[HSE06+D3(BJ)] triclinic In5Ga3Te3Se5 (P1, triclinic), neutral missing selenium atom (site 2 of 5), 32-atom cell, chemical potentials of the pure elements (remark: doubtful: it includes the strain energy of another functional's geometry): defect formation energy = 3.06 eV